Task: estimate the r²SCAN, for the best-conducting or the mean polarisation result for full-Heusler SnPd2Lu.
Answer: lowest plasmon energy ħω_p (highest-conductivity or averaged polarization) 13.11 eV

Task: estimate the r²SCAN+rVV10 with independent particles and HSE06's gap, at long wavelengths result for Ag3CsS2 (C2/m, No. 12).
Answer: Δn(ω→0) in the IPA 0.062 and static refractive index in the independent-particle approximation 2.55

Q: What does r²SCAN+rVV10 give for ferroelectric KH2PO4?
A: The theoretical density is 2.40 g cm⁻³, the ΔE vs. competing phases is -25 meV per atom and the cohesive energy per atom is 4.57 eV/atom.
Experiment gives KH2PO4 (tetragonal, I-42d) a density of 2.338 g/cm³ (single crystal).

Q: What does BEEF-vdW give for Y2TlTe6 (I4/mmm, No. 139) (compare: elements)?
A: The BEEF-vdW formation energy is -0.825 eV/atom and the BEEF-vdW ensemble standard deviation of the formation energy is 0.143 eV/atom.

Task: estimate the PBE result for CaOsBeH6 (P3m1).
Answer: net magnetization 0.00 μ_B/atom

Task: estimate the r2SCAN result for KTaB2O6 (Pmn21).
Answer: static dielectric constant ε_0 11.6

Q: What does r2SCAN give for CaLiSBr (P4/nmm, No. 129)?
A: The computed smallest direct gap is 3.22 eV.

Task: estimate the linear response in PBEsol result for InAu2Pa (Fm-3m, No. 225).
Answer: total EPC strength 0.20

Q: What does HSE06 give for Nb2Ca2O7 (Cc, No. 9)?
A: The static dielectric constant ε_0 is 82.9.
As measured, Nb2Ca2O7 (monoclinic, P21) has a static permittivity of 45 (constant strain, 11 component).

Task: estimate the r²SCAN+D4 result for YSeCl (Pmmn).
Answer: frequency of the softest optical mode at the Brillouin-zone center 69 1/cm and highest zone-centre vibrational frequency including the LO shift 281 1/cm

Task: estimate the HSE06 result for NaNbN2 (Fd-3m).
Answer: computed band-gap energy 0.61 eV

Q: What does r2SCAN give for ThSiTe (I4/mmm, No. 139)?
A: The E_f is -1.01 eV/atom.

Q: What does time-dependent LDA give for elpasolite LaNaCs2I6?
A: The position of the main maximum of −Im(1/ε) in TD-DFT is 17.0 eV.

Task: estimate the r2SCAN result for TiMgSr3N4 (Pnna, No. 52).
Answer: computed Kane parameter E_p for the transition across the lowest direct bandgap 0.01 eV

Q: What does r2SCAN give for KHTeO3 (P21)?
A: The net magnetization is 0.00 μ_B/atom.

Q: What does r2SCAN give for ScHf3CN3 (Pm-3m)?
A: The cell volume per atom is 11.7 Å3/atom.

Task: estimate the r²SCAN, from the Fermi surface result for La6B2C3Br3 (P2/m).
Answer: direction-averaged plasma frequency 2.19 eV

Task: estimate the r2SCAN result for RuZrNaH6 (F-43m, No. 216).
Answer: net magnetization 0.09 μ_B/atom

Task: estimate the r²SCAN+rVV10, averaged at 300 K result for RbI2Cl (R3m, No. 160).
Answer: mean hole effective mass m_h* 1.41 m0

Q: What does r²SCAN+rVV10 give for Cs2S3 (Cmc21)?
A: The net magnetization is 0.00 μ_B/atom.

Task: estimate the r2SCAN result for Pt2Li2B (Pbam, No. 55).
Answer: electron-phonon resistivity at 300 K 12.8 μΩ cm

Task: estimate the r2SCAN result for SrTl2Se2 (R-3m, No. 166).
Answer: r2SCAN electronic dielectric constant 7.39

Q: What does r2SCAN give for NiAs-type BiPt?
A: The theoretical density is 14.58 g cm⁻³, the ΔE vs. competing phases is -71 meV per atom, the cohesive energy per atom is 4.26 eV/atom and the total DOS at the Fermi energy is 0.44 per eV per atom.

Q: What does r2SCAN give for beta-SnCsBr3?
A: The cell volume per atom is 39.2 Å3/atom.